Computed values

| formula | symmetry | system | theory | result | lab value |
|---|---|---|---|---|---|
| BeCrO4 | I-4 | - | PBEsol | density 2.11 g/cm³ | - |
| AgC2Mn6Zn | Fm-3m | - | r2SCAN | density 6.79 g/cm³; cohesive energy 3.97 eV/atom; states at Fermi level 0.303 per eV per atom | - |
| H4Na2Pd | I4/mmm | - | r2SCAN | density 2.87 g/cm³; energy above competing phases -20 meV/atom; cohesive energy 2.54 eV/atom | - |
| Au3CaNaP2 | R-3m | ISPIN = 1 | r2SCAN | density 7.20 g/cm³; cohesive energy 3.43 eV/atom | - |
| Na3AgFe2O6 | P-3m1 | - | r2SCAN+U | density 4.81 g/cm³; energy above competing phases 63 meV/atom | - |
| Li4O5Os | P-1 | - | r2SCAN | density 5.67 g/cm³; energy above competing phases -22 meV/atom; cohesive energy 4.70 eV/atom | - |
| Ca2N2Sr | Pbcn | - | r2SCAN | density 3.51 g/cm³; energy above competing phases 60 meV/atom; cohesive energy 3.91 eV/atom | - |
| I3RbSn | Pnma | - | PBE | density 4.32 g/cm³; energy above competing phases -7 meV/atom; cohesive energy 2.51 eV/atom | - |
| PdAuPb | Pnma | - | r2SCAN | density 14.32 g/cm³; cohesive energy 3.56 eV/atom; states at Fermi level 0.377 per eV per atom | - |
| CrO2Sc | R-3m | - | r2SCAN+U | density 4.03 g/cm³; energy above competing phases 197 meV/atom | - |
| Mg4Ni3Zn3 | P63/mmc | - | r2SCAN | density 5.19 g/cm³; energy above competing phases 6 meV/atom; cohesive energy 2.75 eV/atom; states at Fermi level 0.40 per eV per atom | - |
| AuMg3 | P63/mmc | - | r2SCAN | density 5.92 g/cm³; cohesive energy 2.51 eV/atom; states at Fermi level 0.305 per eV per atom | - |
| HfIr3NbZn | P4/nmm | - | r2SCAN | density 16.24 g/cm³; energy above competing phases 1 meV/atom; cohesive energy 6.67 eV/atom; states at Fermi level 0.42 per eV per atom | - |
| CuBS2 | P21/c | - | PBE | density 3.83 g/cm³; energy above competing phases 126 meV/atom; cohesive energy 4.20 eV/atom | - |
| La3N5W | I4/mcm | - | r2SCAN | density 7.82 g/cm³; cohesive energy 6.29 eV/atom | - |
| Ca3In2As4 | Pnnm | - | r2SCAN | density 4.63 g/cm³; energy above competing phases -17 meV/atom; cohesive energy 3.54 eV/atom | Ca3In2As4 (orthorhombic): density = 4.69 g/cm³ (calculated from X-ray cell) |
| AsCsMnS2Zr | Cmcm | - | r2SCAN+rVV10 | density 4.48 g/cm³; cohesive energy 4.58 eV/atom | - |
| Ni2TiAl | Fm-3m | - | r2SCAN | density 6.39 g/cm³; cohesive energy 5.03 eV/atom; states at Fermi level 0.83 per eV per atom | density = 6.38 g/cm³ (DO3) |
| KNaTiF6 | P4/nmm | - | r2SCAN | density 2.62 g/cm³; energy above competing phases 0 meV/atom; cohesive energy 4.82 eV/atom | - |
| Hf3S8Sn2 | R-3m | - | PBE | density 4.98 g/cm³; energy above competing phases 19 meV/atom; cohesive energy 5.07 eV/atom | - |
| OSTh | P4/nmm | - | r2SCAN | density 8.68 g/cm³; energy above competing phases -109 meV/atom; cohesive energy 7.25 eV/atom | density = 8.78 g/cm³ (PbFCl type, X-ray density) |
| Sb5Sm3Zr | P63/mcm | - | r2SCAN | density 7.85 g/cm³; energy above competing phases 76 meV/atom; states at Fermi level 0.39 per eV per atom | - |
| Br2ITi | Cmcm | - | r2SCAN+U+rVV10 | density 4.49 g/cm³; energy above competing phases 51 meV/atom | - |
| KBaPtAs | Pnma | - | r2SCAN | density 6.75 g/cm³; energy above competing phases 45 meV/atom; cohesive energy 3.71 eV/atom; states at Fermi level 0.12 per eV per atom | - |
| RuTa2S4 | Pnnm | - | r2SCAN | density 8.54 g/cm³; energy above competing phases 72 meV/atom; cohesive energy 5.89 eV/atom; states at Fermi level 0.17 per eV per atom | - |
| LaPtAs | P63/mmc | - | r2SCAN+rVV10 | density 10.16 g/cm³; energy above competing phases -61 meV/atom; cohesive energy 5.93 eV/atom; states at Fermi level 0.19 per eV per atom | - |
| Cs3Br2Cl3 | P4/mmm | - | r2SCAN | density 3.12 g/cm³; energy above competing phases 21 meV/atom; cohesive energy 2.78 eV/atom | - |
| C2Ca3N4O | P-3m1 | - | r2SCAN | density 2.54 g/cm³; energy above competing phases 20 meV/atom; cohesive energy 5.79 eV/atom | - |
| AcBiO6Ra2 | R-3 | - | r2SCAN | density 8.94 g/cm³; energy above competing phases -76 meV/atom; cohesive energy 5.06 eV/atom | - |
| Ni2Si | P-62m | - | r2SCAN | density 7.51 g/cm³; energy above competing phases -42 meV/atom; cohesive energy 5.18 eV/atom; states at Fermi level 0.30 per eV per atom | Ni2Si (Pnma): density = 7.2 g/cm³ (290 K) |
| CuF4Mg | I41md | - | r2SCAN | density 4.13 g/cm³; cohesive energy 4.33 eV/atom | - |
| Co2Hf6Ni7Sc4 | P-1 | - | r2SCAN | density 9.50 g/cm³; energy above competing phases 92 meV/atom; cohesive energy 5.43 eV/atom; states at Fermi level 0.62 per eV per atom | - |